{"formula": "As4S4", "sg": "No. 15", "xc": "r2SCAN+rVV10", "enthalpy of formation [eV per atom]": -0.16, "measured": "formation enthalpy -31 kJ/mol for AsS, or -0.161 eV/atom (β, 298.15 K)"}